First-principles data

formula; symmetry; system; functional; remark; result
Pd2GeSi; C222; -; BLYP; -; "density of states within about 0.2 eV of the Fermi energy 0.371 states/eV per atom; Fermi-surface average of vF 5.657 10⁵ m/s"
Fe4Co3Ni; P4/mmm; -; RPBE; -; "density of states within about 0.2 eV of the Fermi energy 1.007 states/eV per atom; spin polarization near the Fermi level -70.14 %; maximum site-projected spin moment 2.788 Bohr magnetons"
CoNi4Cu5; P-6m2; -0.75% biaxial strain in the (0001) plane; PBE; doubtful; "density of states within about 0.2 eV of the Fermi energy 1.120 states/eV per atom; strain energy 1.584 meV per atom; average in-plane normal stress (+ tensile, − compressive) -2.888 GPa"
hexagonal close-packed magnesium metal; -; -; PBE; -; "density of states within about 0.2 eV of the Fermi energy 0.414 states/eV per atom; Fermi-surface average of vF 9.645 10⁵ m/s"
potassium triiodomercurate; Pm-3m; -; PBEsol; -; density of states within about 0.2 eV of the Fermi energy 0.242 states/eV per atom
LuNbTe2; P-3m1; -; LAK; -; "density of states within about 0.2 eV of the Fermi energy 0.392 states/eV per atom; Fermi-surface average of vF 3.190 10⁵ m/s"
R8 germanium; -; (0001)-plane biaxial strain: +2.4%, cell clamped out of plane; PBE; doubtful: the average over energy may be far from the value at the Fermi level itself, and can even change the other way; density of states within about 0.2 eV of the Fermi energy 0.150 states/eV per atom
PdNi3; Pmmm; -; LDA; -; "density of states within about 0.2 eV of the Fermi energy 1.766 states/eV per atom; Fermi-surface average of vF 2.088 10⁵ m/s; spin polarization near the Fermi level -80.77 %; maximum site-projected spin moment 0.758 Bohr magnetons"
ScVGe4; F222; +1% biaxial strain in the (010) plane, other dimensions held; PBE; -; "density of states within about 0.2 eV of the Fermi energy 0.469 states/eV per atom; strain energy 2.785 meV per atom; average in-plane normal stress (+ tensile, − compressive) 2.846 GPa"
HfTa2C3; P-3m1; -; PBEsol+SOC; -; density of states within about 0.2 eV of the Fermi energy 0.272 states/eV per atom
Ta3W2C5; C2/m; -; WC; -; density of states within about 0.2 eV of the Fermi energy 0.361 states/eV per atom
PdNiGeSi; Pm; -; LDA; -; density of states within about 0.2 eV of the Fermi energy 0.287 states/eV per atom
Hg2InVAs4; I-4; -; PBEsol; -; density of states within about 0.2 eV of the Fermi energy 0.285 states/eV per atom
VZn3; Pm-3m; -3% (001) biaxial strain; PBE; -; "density of states within about 0.2 eV of the Fermi energy 0.492 states/eV per atom; Fermi-surface average of vF 3.552 10⁵ m/s; strain energy 16.33 meV per atom; average in-plane normal stress (+ tensile, − compressive) -6.798 GPa"
NbWSi4; Amm2; +1.5% biaxial strain in the (010) plane; PBEsol; -; density of states within about 0.2 eV of the Fermi energy 0.608 states/eV per atom
CrTiHfN3; Imm2; -; BLYP; -; "density of states within about 0.2 eV of the Fermi energy 0.369 states/eV per atom; spin polarization near the Fermi level -21.69 %; maximum site-projected spin moment 2.142 Bohr magnetons"
antifluorite magnesium plumbide; -; -2% strain applied along the [110] axis; PBEsol; -; "density of states within about 0.2 eV of the Fermi energy 0.104 states/eV per atom; strain energy 1.943 meV per atom; uniaxial stress (+ tensile, − compressive) -1.215 GPa"
WSiO4; F-43m; under 1.5 GPa; PBE; -; density of states within about 0.2 eV of the Fermi energy 0.863 states/eV per atom
K2PbCuBr6; Fm-3m; -; BLYP; doubtful; density of states within about 0.2 eV of the Fermi energy 0.219 states/eV per atom
WReO6; P4/mmm; (001)-plane biaxial strain: +1.5%, cell clamped out of plane; PBE; -; "density of states within about 0.2 eV of the Fermi energy 0.178 states/eV per atom; strain energy 11.68 meV per atom; average in-plane normal stress (+ tensile, − compressive) 8.981 GPa"
Zr3Ga2; P4/mbm; -; RPBE; -; density of states within about 0.2 eV of the Fermi energy 1.109 states/eV per atom
GeSi3C6; R3m; under 0.5 GPa; GFN1-xTB (tight binding); -; density of states within about 0.2 eV of the Fermi energy 0.162 states/eV per atom
MoSb; P-6m2; -; LAK; -; "density of states within about 0.2 eV of the Fermi energy 0.402 states/eV per atom; Fermi-surface average of vF 5.979 10⁵ m/s; Drude ħω_p (rms average over x, y and z) 4.367 eV; Drude plasma frequency for light polarized in the basal plane 4.197 eV; c-axis Drude plasma frequency 4.689 eV; mean ρ0 × λ over crystal directions 15.54 10⁻¹⁶ Ω m²"
BaCaNb2O6; P4/mmm; -; revPBE; doubtful; density of states within about 0.2 eV of the Fermi energy 0.265 states/eV per atom